| Formula | Symmetry | Case | Theory | Remark | Result |
|---|---|---|---|---|---|
| PrTiGe | P4/nmm, No. 129 | - | r2SCAN meta-GGA | doubtful: the cell isn't fully relaxed | density of states within about 0.2 eV of the Fermi level 1.329 states/eV per atom; spin polarisation near the Fermi level 41.87 %; largest spin moment on one atom 2.279 μB |
| MgY₅Sc₄(101) slab | P4/mmm, No. 123 | slab thickness = 10.2 Å | HSEsol | - | density of states within about 0.2 eV of the Fermi level 1.146 states/eV per atom |
| BaPtGe₃(100) slab | I4mm, No. 107 | slab thickness = 9.1 Å | BEEF-vdW | doubtful | density of states within about 0.2 eV of the Fermi level 0.401 states/eV per atom |
| AuCu₄ | I4/mmm, No. 139 | - | DFT (PBEsol) | - | density of states within about 0.2 eV of the Fermi level 0.286 states/eV per atom |
| LaPdGe₂ | - | (001) surface slab, with a thickness of about 9 Å | r2SCAN meta-GGA | - | density of states within about 0.2 eV of the Fermi level 0.438 states/eV per atom |
| TaWMoSe₆ | Cm, No. 8 | nanosheet, 1 layer thick | optB88-vdW | - | density of states within about 0.2 eV of the Fermi level 0.441 states/eV per atom |
| HfPd2Au | P4/mmm | (110) surface, 12.1 Å film | HSE06 hybrid DFT | - | density of states within about 0.2 eV of the Fermi level 0.328 states/eV per atom |
| PtAgBi2 | P-3m1 | - | DFT (PBEsol) | - | density of states within about 0.2 eV of the Fermi level 0.356 states/eV per atom; mean Fermi velocity 7.704 10⁵ m/s |
| Ti₂NbAl₅(100) slab | I4/mmm, No. 139 | slab thickness = 5.9 Å | HSE06 hybrid DFT | - | density of states within about 0.2 eV of the Fermi level 0.451 states/eV per atom |
| PdAg₅(100) slab | Cmmm, No. 65 | slab thickness = 8.1 Å | DFT (PBEsol) | - | density of states within about 0.2 eV of the Fermi level 0.295 states/eV per atom |
| IrCo5 | Cm | (010) surface, 3.8 Å film | DFT (PBEsol) | - | density of states within about 0.2 eV of the Fermi level 1.290 states/eV per atom; spin polarisation near the Fermi level -58.65 %; largest spin moment on one atom 1.965 μB |
| LaIrIn₂(001) slab | Cmcm, No. 63 | slab thickness = 8.1 Å | r2SCAN meta-GGA | - | density of states within about 0.2 eV of the Fermi level 0.695 states/eV per atom |